Compound; Space group; measured; Functional; Remark; Magnetic moment [μB per atom]
Bi3ScSe6; P21/m, no. 11; -; r²SCAN+rVV10; -; 0.00
CaZr2O5; Cmcm; -; r2SCAN; -; 0.00
TbMn2Si2; I4/mmm, no. 139; saturation moment per atom = 1.12 μB (ThCr2Si2 type, powder, 4.2 K, at 20 kOe, Faraday method); r2SCAN; 4f moments left out; 0.00
Au2Be; I4/mmm; -; r2SCAN; -; 0.00
Ta3Ge2; P4/mbm, no. 127; -; r2SCAN; -; 0.00
Ta3Ru4Cu; Pmmm, no. 47; -; r2SCAN; -; 0.00
InAlO2; R-3m; -; r²SCAN+rVV10; -; 0.00
Pt4Te3Br4; P-1; -; HSE06+D3; -; 0.00
Zr3SnN; Cmcm, no. 63; -; r2SCAN; -; 0.00
BaCu4S4; P-3m1, no. 164; -; r²SCANh; -; 0.00
ordered In0.25Al0.75Te; P63mc, no. 186; -; r2SCAN; -; 0.00
Hf3Ru3GeAs2; P-62m, no. 189; -; r2SCAN; -; 0.00
NdMnO3; Pnma; -; r²SCAN+U; 4f moments left out; 0.80
Ca8La8Fe8Sn7AsO48; P1, no. 1; -; r²SCAN+U; the magnetic order is undecided; 0.01
Hf7WN8; Fm-3m, no. 225; -; r²SCAN+rVV10; -; 0.00
InAsTe3; P21/m, no. 11; -; r²SCANh; -; 0.00
ScNiGa5; P4/mmm, no. 123; -; r²SCAN+rVV10; -; 0.00
Er4Zr3O12; P-1; -; r2SCAN; 4f moments left out; 0.00
CaAl4; I4/mmm, no. 139; -; PBEsol; -; 0.00
rock salt ytterbium monoxide; -; -; r²SCAN+rVV10; -; 0.00
V2O5 (vanadium pentoxide); Pmmn, no. 59; -; HSE06; -; 0.00
BaPd3Hg2; P6/mmm; -; r2SCAN; -; 0.00
V3Mn3Si2; R32, no. 155; -; r2SCAN; -; 0.32
α-quartz-type gallium arsenate; -; -; r2SCAN; -; 0.00